Calculations on hcp Zn (space group P63/mmc) (at 15 GPa) with r2SCAN yield a resistivity from phonons at 300 K (in the basal plane) of 3.490 μΩ cm, a resistivity from phonons at 300 K (along c) of 3.287 μΩ cm, an electron-phonon coupling constant λ of 0.254 and an electrons' mean free path at 300 K of 29.04 nm. As measured, Zn (P63/mmc) at ambient pressure has a resistivity of 6 μΩ cm (along c, heading says room temperature, text says near 0 C). As measured, Zn (hcp, P63/mmc) at ambient pressure has an electron–phonon coupling constant of 0.38. As measured, Zn (hexagonal, P63/mmc) at ambient pressure has a resistivity of 5.9 μΩ cm (single crystal, in the basal plane, 298 K).